Calculated properties

crystal	case	method	remark	initial-state O 1s binding energy relative to the average for oxygen in the defect-free film [eV]	O 1s BE shift (initial state only, same atom, defective minus pristine) [eV]
Ga-Zn-O in the amorphous phase (Ga:Zn at. ratio 1:1)	O atom (bonded to 2 Ga and 1 Zn; 3.21 Å from the defect) at an O vacancy holding one H (charge -1; as H on metal; the missing O was bonded to 2 Ga and 1 Zn; nearest metals Ga at 1.8 Å, Ga at 1.8 Å, Zn at 2.4 Å, Zn at 3.0 Å and Zn at 3.3 Å)	r2SCAN meta-GGA	not checked against measurements; a learned potential made the glass; metals trap two of the electrons; without the cell's charged background, about 0.2 eV higher per unit of positive charge; with the core hole its sign may differ	-0.65	0.05
In-Ga-O in the amorphous phase (In:Ga at. ratio 1:5)	O atom (neighbours Ga at 1.83 Å (which has 4 O), Ga at 1.92 Å (3 O), In at 2.14 Å (6 O); 3.02 Å from the defect) at an O vacancy holding one H (charge -1; as H on metal; the missing O was bonded to 1 In and 2 Ga; nearest metals Ga at 1.3 Å, Ga at 1.8 Å, In at 2.4 Å, Ga at 3.1 Å and Ga at 3.6 Å)	r2SCAN meta-GGA	not checked against measurements; a learned potential made the glass; the structure isn't a minimum in HSE06; it may ionize in a larger cell; metals trap two of the electrons, and in HSE06 such forms are almost never as stable as charge +1; without the cell's charged background, about 0.2 eV higher per unit of positive charge; with the core hole its sign may differ	-0.85	-0.50
Ga-Zn-O in the amorphous phase (Ga:Zn at. ratio 1:5)	O atom (neighbours Zn at 1.80 Å (which has 3 O), Ga at 1.91 Å (4 O), Zn at 2.08 Å (4 O); 2.21 Å from the defect) at an O vacancy (charge +2; the missing O was bonded to 1 Ga and 3 Zn; nearest metals Ga at 2.0 Å, Zn at 2.1 Å, Zn at 2.6 Å, Zn at 2.7 Å and Ga at 3.2 Å)	r2SCAN meta-GGA	not checked against measurements; a learned potential made the glass; without the cell's charged background, about 0.2 eV higher per unit of positive charge; with the core hole its sign may differ	0.87	1.06
In-Ga-O in the amorphous phase (In:Ga at. ratio 1:2)	O atom (bonded to 2 In and 1 Ga; 2.99 Å from the defect) at an O vacancy with one H 4.3 Å away (charge +1; as H on metal; the missing O was bonded to 1 In and 2 Ga; the metals nearest to the vacant site are Ga at 1.9 Å, In at 2.0 Å, Ga at 2.3 Å, In at 2.9 Å and Ga at 3.5 Å)	r2SCAN meta-GGA	not checked against measurements; a learned potential made the glass; without the cell's charged background, about 0.2 eV higher per unit of positive charge; with the core hole its sign may differ	-0.42	0.12
amorphous In-Zn oxide (In:Zn = 1:5)	O atom (bonded to 4 Zn; 2.93 Å from the defect) at an O vacancy holding two H (charge 0; as two H on metals; the missing O was bonded to 2 In and 2 Zn; nearest metals Zn at 1.9 Å, In at 2.2 Å, In at 2.5 Å, Zn at 2.7 Å and Zn at 3.6 Å)	r2SCAN meta-GGA	not checked against measurements; a learned potential made the glass; with the core hole its sign may differ	0.02	-0.01
amorphous indium gallium zinc oxide with an atomic ratio of In:Ga:Zn = 3:2:1	O atom (bonded to 3 In and 1 Zn; 2.56 Å from the defect) at an O vacancy holding one H (charge +1; as H on metal; the missing O was bonded to 1 In, 1 Ga and 2 Zn; nearest metals Ga at 1.9 Å, Zn at 2.3 Å, In at 2.5 Å, Zn at 2.6 Å and Ga at 3.2 Å)	r2SCAN meta-GGA	not checked against measurements; a learned potential made the glass; includes a lasting rearrangement of the glass; without the cell's charged background, about 0.2 eV higher per unit of positive charge; with the core hole its sign may differ	0.32	0.39
InGaZnO4 (amorphous, quench rate = 270 K/ps)	O atom (bonded to 1 In, 1 Ga and 1 Zn; 1.62 Å from the defect) at interstitial H (charge -1; as a hydroxyl; nearest metals In at 2.4 Å, In at 2.6 Å, Zn at 2.6 Å, Zn at 2.8 Å and Ga at 2.9 Å)	r2SCAN meta-GGA	not checked against measurements; a learned potential made the glass; it may ionize in a larger cell; metals trap two of the electrons, and in HSE06 such forms are almost never as stable as charge +1; includes a lasting rearrangement of the glass; without the cell's charged background, about 0.2 eV higher per unit of positive charge; with the core hole its sign may differ	-0.23	0.28
amorphous indium gallium zinc oxide with an atomic ratio of In:Ga:Zn = 1:1:4	O atom (bonded to 2 In and 2 Zn; 1.67 Å from the defect) at interstitial H (charge +1; as a hydroxyl; nearest metals Zn at 2.4 Å, Zn at 2.4 Å, Zn at 2.4 Å, Zn at 2.6 Å and In at 2.7 Å)	r2SCAN meta-GGA	not checked against measurements; a learned potential made the glass; includes a lasting rearrangement of the glass; without the cell's charged background, about 0.2 eV higher per unit of positive charge; with the core hole its sign may differ	-0.47	0.18
amorphous indium gallium zinc oxide with an atomic ratio of In:Ga:Zn = 10:1:1	O atom (bonded to 2 In and 1 Ga; 3.23 Å from the defect) at an O vacancy holding two H (charge 0; as two H on metals; the missing O was bonded to 2 Ga and 1 Zn; nearest metals Ga at 1.6 Å, Ga at 2.1 Å, Zn at 2.1 Å, Ga at 3.2 Å and In at 3.5 Å)	r2SCAN meta-GGA	not checked against measurements; a learned potential made the glass; includes a lasting rearrangement of the glass; with the core hole its sign may differ	-0.60	-0.58
Ga-Zn-O in the amorphous phase (Ga:Zn at. ratio 1:2)	O atom (bonded to 1 Ga and 3 Zn; 2.46 Å from the defect) at an O vacancy (charge 0; the missing O was bonded to 1 Ga and 2 Zn; nearest metals Ga at 1.5 Å, Zn at 1.5 Å, Zn at 1.9 Å, Ga at 3.0 Å and Zn at 3.3 Å)	r2SCAN meta-GGA	not checked against measurements; a learned potential made the glass; with the core hole its sign may differ	0.00	0.23
In-Ga-O in the amorphous phase (In:Ga at. ratio 3:1)	O atom (bonded to 2 In and 1 Ga; 2.37 Å from the defect) at interstitial H (charge -1; as H on metal; nearest metals Ga at 1.7 Å, In at 2.0 Å, Ga at 2.6 Å, In at 3.6 Å and Ga at 3.7 Å)	r2SCAN meta-GGA	not checked against measurements; a learned potential made the glass; usually not the lowest form at this charge; without the cell's charged background, about 0.2 eV higher per unit of positive charge; with the core hole its sign may differ	-0.13	-0.18
a-Ga2O3	O atom (bonded to 3 Ga; 3.41 Å from the defect) at interstitial H (charge +1; as a hydroxyl; nearest metals Ga at 2.4 Å, Ga at 2.5 Å, Ga at 2.5 Å, Ga at 2.6 Å and Ga at 3.0 Å)	r2SCAN meta-GGA	not checked against measurements; a learned potential made the glass; without the cell's charged background, about 0.2 eV higher per unit of positive charge; with the core hole its sign may differ	0.02	-0.01
amorphous In-Ga-Zn oxide (In:Ga:Zn = 2:1:3)	O atom (bonded to 1 In and 4 Zn; 3.13 Å from the defect) at an O vacancy (charge +2; the missing O was bonded to 2 In and 1 Zn; nearest metals Zn at 2.4 Å, Zn at 2.6 Å, In at 2.7 Å, In at 3.0 Å and In at 3.1 Å)	r2SCAN meta-GGA	not checked against measurements; a learned potential made the glass; without the cell's charged background, about 0.2 eV higher per unit of positive charge; with the core hole its sign may differ	1.00	0.23
amorphous indium gallium zinc oxide with an atomic ratio of In:Ga:Zn = 1:4:1	O atom (bonded to 1 Ga and 2 Zn; 1.92 Å from the defect) at interstitial H (charge +1; as a hydroxyl; nearest metals Ga at 2.4 Å, Zn at 2.5 Å, In at 2.6 Å, In at 2.8 Å and Zn at 3.4 Å)	r2SCAN meta-GGA	not checked against measurements; a learned potential made the glass; without the cell's charged background, about 0.2 eV higher per unit of positive charge; with the core hole its sign may differ	-0.04	0.32
In-Ga-O in the amorphous phase (In:Ga at. ratio 2:1)	O atom (bonded to 4 In; 2.60 Å from the defect) at an O vacancy holding two H (charge +2; as one H on metal and a hydroxyl; the missing O was bonded to 4 In; nearest metals In at 2.1 Å, In at 2.2 Å, In at 2.5 Å, In at 2.6 Å and Ga at 3.6 Å)	r2SCAN meta-GGA	not checked against measurements; a learned potential made the glass; without the cell's charged background, about 0.2 eV higher per unit of positive charge; with the core hole its sign may differ	-0.04	0.23
Ga-Zn-O in the amorphous phase (Ga:Zn at. ratio 2:1)	O atom (bonded to 3 Ga; 3.00 Å from the defect) at interstitial H (charge +1; as a hydroxyl; nearest metals Ga at 2.4 Å, Zn at 2.5 Å, Zn at 2.6 Å, Ga at 2.7 Å and Ga at 3.0 Å)	r2SCAN meta-GGA	not checked against measurements; a learned potential made the glass; includes a lasting rearrangement of the glass; without the cell's charged background, about 0.2 eV higher per unit of positive charge; with the core hole its sign may differ	0.06	-0.01